| Formula | Symmetry | Functional | Result |
|---|---|---|---|
| CsBe2UCl8 | R-3 | r2SCAN+U shifted to the HSE06 gap | real part of the refractive index at 589 nm with the electric field perpendicular to c 1.75; n<sub>c</sub>(589 nm) 1.76 |
| KPb<sub>2</sub>P<sub>5</sub>O<sub>15</sub> | Pc | r2SCAN shifted to the HSE06 gap | refractive index n<sub>a</sub> at 589 nm 1.72; refractive index n<sub>b</sub> at 589 nm 1.73; n(589 nm, E ⊥ ab) 1.73 |
| CuPdGaO<sub>4</sub> | Imma | r2SCAN shifted to the HSE06 gap | refractive index n<sub>a</sub> at 589 nm 4.59; refractive index n<sub>b</sub> at 589 nm 3.26; n<sub>c</sub>(589 nm) 3.86 |
| NaRuH2Cl8 | C2/m | r2SCAN+rVV10 shifted to the HSE06 gap | refractive index (589 nm, 5° from c) 2.56; refractive index at 589 nm nearly parallel to a* 3.13; refractive index n<sub>b</sub> at 589 nm 2.98 |